Sr2Pd6AlAs (space group R-3m); r2SCAN; plasma frequency 0.82 eV; rms Fermi velocity 2.48 ×10⁵ m/s; resistivity times mean free path 233 ×10⁻¹⁶ Ω m²; lowest plasma frequency 0.61 eV; highest plasma frequency 0.90 eV; resistivity times mean free path along best axis 196 ×10⁻¹⁶ Ω m²
Ba₈V₇O₂₂ (space group C2/m); r2SCAN+U; Curie Weiss temperature 177 K
ordered Hf₀.₅Zr₀.₅Rh (space group Cmcm); r2SCAN; interband ε2 (3 eV) 13; interband ε2 (5 eV) 14
Ni₅Ir₄Si₄ (space group I4/m); r2SCAN; mean Bader basin volume (Ni) 10.5 Å³; mean Bader basin volume (Ir) 17.5 Å³; mean Bader basin volume (Si) 8.3 Å³
Ta5Ga (space group Cmmm); r2SCAN; formation energy -0.09 eV/atom
Mg₄Ag₃ (space group R3̄); r2SCAN; wavelength (dip in reflectance) 740 nm; reflectance (dip in reflectance) 65 %
L12 Mn3Sb (space group Pm-3m); r2SCAN; volume 16.3 Å³/atom
NiRh3Ge (space group Cmcm); r2SCAN; largest spin moment within a sphere 0.87 μB
Mg₁₅Co (space group P6̄m2); r2SCAN; magnetic moment 0.10 μB/atom
Cr3W(PO4)6 (space group P1); r2SCAN+U; electron effective mass 19.00 m_e
Li₄PdPuO₆ (space group C2); r2SCAN+U; electrons per atom (filled shells, Pd 4d) 8.0; band centre from the valence band top (filled shells, Pd 4d) -4.51 eV; electrons per atom (filled shells, Pu 6d) 1.5; band centre from the valence band top (filled shells, Pu 6d) -4.22 eV; electrons per atom (filled shells, Pu 5f) 4.9; band centre from the valence band top (filled shells, Pu 5f) -1.04 eV
Mg₈In₃Sn₂ (space group Cmmm); r2SCAN; interband ε2 (3 eV) 17; interband ε2 (5 eV) 2.4
La₃TiIn₁₂ (space group P4/mmm); r2SCAN; states at the Fermi level per eV per atom of its element (La 5d) 0.53; states at the Fermi level per eV per atom of its element (La 4f) 0.13; states at the Fermi level per eV per atom of its element (Ti 3d) 1.61; states at the Fermi level per eV per atom of its element (In 5s) 0.090; states at the Fermi level per eV per atom of its element (In 5p) 0.26
CuMg₂(PO₄)₂ (space group P1̄); HSE06; calculated least direct gap 4.39 eV
Pt2Ga (space group P63/mmc); r2SCAN; reflectance (450 nm) 50 %; reflectance (550 nm) 57 %; reflectance (633 nm) 60 %; reflectance (650 nm) 61 %
V₂Se₉ (space group C2/c); r2SCAN+rVV10; electron mass (at 7° from c) 0.65 m_e; electron mass (along b) 5.0 m_e; electron mass (at 7° from the normal to the bc plane) 7.2 m_e
C₁₂H₁₃BrO₃ (space group P2₁); r2SCAN+rVV10; mean Bader charge (C) 0.19 e; mean Bader charge (H) 0.09 e; mean Bader charge (O) -1.13 e; mean Bader charge (Br) -0.10 e
C₁₀H₁₀N₄ (space group P1̄); r2SCAN+rVV10 shifted to the HSE06 gap; refractive index at long wavelengths 1.83; electronic permittivity 3.34; refractive index at 589 nm 1.89; birefringence at long wavelengths 0.577; birefringence at 589 nm 0.674; Abbe number 17
MnTi3S6 (space group P-31c); r2SCAN; magnetisation 0.20 T; spin polarisation at Fermi level -66 %
NiPt₂Cu₂ (space group C2/m); r2SCAN; states at Fermi level with spin-orbit coupling 0.62 per eV per atom; cohesive energy with spin-orbit coupling 4.63 eV/atom
Mg₂Au₅Zn (space group Pbam); r2SCAN; unscreened plasma energy of free electrons 7.24 eV; least unscreened plasma energy over polarisations 7.04 eV; plasmonic quality −ε1/ε2 at 633 nm 1.5; sunlight absorbed by an opaque piece 18 %; daylight through a 10 nm film 28 %; width of hyperbolic range 0.00 eV
Ba4Te3Se (space group Pmmm); r2SCAN+rVV10; distance to the next valence band 0.00 eV
ordered Hf₀.₅Zr₁.₅Ir (space group Pmc2₁); r2SCAN; plasma frequency 3.09 eV; rms Fermi velocity 3.15 ×10⁵ m/s; resistivity times mean free path 18.7 ×10⁻¹⁶ Ω m²; lowest plasma frequency 2.64 eV; highest plasma frequency 3.35 eV; resistivity times mean free path along best axis 16.1 ×10⁻¹⁶ Ω m²
AuOF (space group R3̄); HSE06; calculated band gap 3.23 eV